Computed values

With PBE, we obtain for a (100)-oriented surface of SnIn₆ (C2/m, No. 12) (thickness t = 11.2 Å) an electronic DOS in a window of about ±0.2 eV centered on the Fermi energy of 0.579 states/eV per atom.